hexagonal WMoS$_4$ in P-6m2, (0001) biaxial strain, ε$_∥$ = +1%, ε$_⊥$ = 0; PBE+D3(BJ); mean distance to the nearest neighbour 2.411 Å; shortest distance from W to its first shell of neighbours 2.414 Å; longest distance from W to its first shell of neighbours 2.414 Å
trigonal In$_3$As$_2$Sb in P3m1, under +3.6% shear between [1-100] and [0001]; DFT (PBEsol); mean distance to the nearest neighbour 2.677 Å; shortest distance from As to its first shell of neighbours 2.633 Å; longest distance from As to its first shell of neighbours 2.683 Å
AsSbSeTe$_2$, free-standing 2D crystal, biaxial in-plane strain ε = +6%; DFT (PBE); mean distance to the nearest neighbour 2.969 Å; height between the outermost atoms 6.486 Å; shortest distance from Sb to its first shell of neighbours 3.035 Å; longest distance from Sb to its first shell of neighbours 3.049 Å
AlPO4 in I-4, +2.4% uniaxial strain along [110], other dimensions held; DFT (PBEsol); mean distance to the nearest neighbour 1.568 Å; shortest distance from O to its first shell of neighbours 1.532 Å; longest distance from O to its first shell of neighbours 1.533 Å
HfSn3O8 in Immm, on the lattice of HfTi3O8; DFT (PBE); mean distance to the nearest neighbour 2.004 Å; mean distance from the Sn site to its 6 nearest neighbours 2.008 Å
wilkmanite (trinickel tetraselenide) in C2/m, (010) biaxial strain, ε$_∥$ = +4.5%, ε$_⊥$ = 0; DFT (PBE); mean distance to the nearest neighbour 2.482 Å; shortest distance from Ni to its first shell of neighbours 2.434 Å; longest distance from Ni to its first shell of neighbours 2.787 Å
InGaN2 in Pmn21, +2% uniaxial strain along [010], other dimensions held; DFT (PBE); mean distance to the nearest neighbour 2.030 Å; shortest distance from Ga to its first shell of neighbours 1.970 Å; longest distance from Ga to its first shell of neighbours 2.036 Å
monoclinic Ti$_4$N$_4$SO in Cm, under +2.25% shear between [001] and [010]; DFT (PBEsol); mean distance to the nearest neighbour 1.907 Å; shortest distance from Ti to its first shell of neighbours 1.814 Å; longest distance from Ti to its first shell of neighbours 1.917 Å
ZrTiN2 in C2/m, -4.5% uniaxial strain along [001], other dimensions held; DFT (r2SCAN); mean distance to the nearest neighbour 2.132 Å; shortest distance from Ti to its first shell of neighbours 2.091 Å; longest distance from Ti to its first shell of neighbours 2.225 Å
rhombohedral Sn$_2$Si$_2$CGe$_3$ in R3m, (0001) biaxial strain, ε$_∥$ = -3%, ε$_⊥$ = 0; DFT (PBEsol); mean distance to the nearest neighbour 2.262 Å; shortest distance from Ge to its first shell of neighbours 2.340 Å; longest distance from Ge to its first shell of neighbours 2.595 Å
GeSnS$_2$Se$_2$, free-standing 2D crystal, cell parameters taken from ZrSnS$_2$Se$_2$; DFT (PBEsol); mean distance to the nearest neighbour 2.531 Å; height between the outermost atoms 3.055 Å; mean distance from the Ge site to its 6 nearest neighbours 2.545 Å
zinc telluride (ZnTe), (001) biaxial strain, ε$_∥$ = +2.25%, ε$_⊥$ = 0; DFT (PBEsol); mean distance to the nearest neighbour 2.667 Å; shortest distance from Zn to its first shell of neighbours 2.667 Å; longest distance from Zn to its first shell of neighbours 2.667 Å
orthorhombic In$_7$YN$_8$ in Cmmm, cell parameters taken from YSc$_7$N$_8$; DFT (PBEsol); mean distance to the nearest neighbour 2.237 Å; mean distance from the In site to its 6 nearest neighbours 2.257 Å
hcp elemental cadmium, (0001) biaxial strain, ε$_∥$ = +2%, ε$_⊥$ = 0; DFT (PBE); mean distance to the nearest neighbour 3.096 Å; shortest distance from Cd to its first shell of neighbours 3.096 Å; longest distance from Cd to its first shell of neighbours 3.361 Å
cubic PdTi in Pm-3m, cell parameters taken from HfPd; DFT (PBEsol); mean distance to the nearest neighbour 2.841 Å; mean distance from the Ti site to its 8 nearest neighbours 2.841 Å
cubic potassium hexabromoselenate(IV) (K$_2$SeBr$_6$) in Fm-3m, (001) biaxial strain, ε$_∥$ = +2.25%, ε$_⊥$ = 0; DFT (PBEsol); mean distance to the nearest neighbour 2.823 Å; shortest distance from K to its first shell of neighbours 3.702 Å; longest distance from K to its first shell of neighbours 3.742 Å